compound, space group, case, method, remark, result
InGaZnO4 in a low-density amorphous state at 5.53 g/cm³, -, "O atom (bonded to 2 Ga and 1 Zn; 3.40 Å from the defect) at interstitial H (charge -1; as a hydroxyl; nearest metals In at 2.5 Å, In at 2.7 Å, Ga at 2.9 Å, In at 3.0 Å and Ga at 3.0 Å)", HSE06 on r2SCAN geometries, "such values missed their lab check; a learned potential made the glass; it may ionize in a larger cell; metals trap two of the electrons, and in HSE06 such forms are almost never as stable as charge +1", quadrupole coupling C_Q of ¹⁷O 5.23 MHz
SiFN(CH3)2* → N(CH3)2* + SiF* on Si-terminated TaSi2(10-12), -, -, optB88-vdW//rev-vdW-DF2, not checked against measurements, reaction energy (each species adsorbed separately) -0.18 eV
β-Si3N4, "P63/m, #176", As_{i} center, hybrid DFT (HSE06), a lower state may be missing; a charge may not be stable; the carriers may be the host's own; the host's gap may be too narrow; this method missed its lab check, transition level above valence band (+3/+2) 0.03 eV; transition level below conduction band (+3/+2) 5.74 eV
amorphous oxide with a metal composition of In:Ga:Zn = 2:2:1, -, "O atom (bonded to 2 In, 1 Ga and 1 Zn; 2.52 Å from the defect) at interstitial H (charge -1; as H on metal; nearest metals In at 1.8 Å, In at 1.9 Å, Ga at 2.7 Å, Ga at 3.2 Å and In at 3.4 Å)", DFT (r2SCAN), "not checked against measurements; a learned potential made the glass; usually not the lowest form at this charge; without the cell's charged background, about 0.2 eV higher per unit of positive charge; with the core hole its sign may differ", initial-state O 1s binding-energy shift (relative to its element's mean in the defect-free film) -0.21 eV; initial-state O 1s binding-energy shift (relative to the same atom without the defect) -0.23 eV
the gas-phase reaction SiH3(NMe2) + NH3 → SiH2(NH2)(NMe2) + H2, -, -, PBE0-D3(BJ), -, magnitude of the transition state's imaginary frequency 1376 cm-1; N-H distance in the transition state (breaking bond) 1.228 Å; Si-H distance in the transition state (breaking bond) 1.865 Å; H-H distance in the transition state (forming bond) 1.110 Å; Si-N distance in the transition state (forming bond) 1.878 Å
(2×1) Si(100) with one fluorine atom chemisorbed on each atom of the surface dimers, -, "etch step F2(g) → F (on a further Si and a further Si) + F (on a further Si), with the surface's Si-Si parted (the first reaction of F2 near the C-Si back bond of (*Si)CF3; once the site has reacted with 2 F2; C in place of the reacting Si atom), computational cell spanning 1.18 nm² in the surface plane", r2SCAN+rVV10, "its k-points omit Γ, so the gap may be too wide", "highest occupied level of the slab (before the step, relative to vacuum) -6.85 eV; lowest unoccupied level of the slab (before the step, relative to vacuum) -5.26 eV"
aqueous cleavage of the Si-O bond of Si(C(CH3)3)(OH)2-OSiH3 (a cluster model of a low-k film or a silane's monolayer) by OH⁻, -, "1 M etchant, 3 more waters treated explicitly, associative channel", LC-ωPBE-D3(BJ)/SMD//B3LYP-D4, this method missed its lab check, "Gibbs energy of the reactant complex relative to the separated reactants (25 °C) -7.5 kJ/mol; Gibbs energy of the first transition state relative to the separated reactants (Si-O forms, 25 °C) 72.1 kJ/mol; Gibbs energy of the intermediate relative to the separated reactants (adduct, 25 °C) 48.6 kJ/mol; Gibbs energy of the second transition state relative to the separated reactants (Si-O breaks, 25 °C) 63.8 kJ/mol; Gibbs energy of the product complex relative to the separated reactants (25 °C) 0.9 kJ/mol"
amorphous Al2O3 with 7.2 OH per nm², -, "bis(cyclopentadienyl)dihydridomolybdenum adsorbed, 1.11 nm² cell", transition-state theory on ωB97M-V//r2SCAN+rVV10, not checked against measurements; one patch of a glass that a learned potential made; the slab has a lower form, Arrhenius activation energy of molecular desorption (250 °C) 1.11 eV; log10 of the rate constant of molecular desorption in s⁻¹ (150 °C) 4.1; log10 of the rate constant of molecular desorption in s⁻¹ (250 °C) 6.7; log10 of the rate constant of molecular desorption in s⁻¹ (350 °C) 8.4; log10 of the rate constant of molecular desorption in s⁻¹ (450 °C) 9.6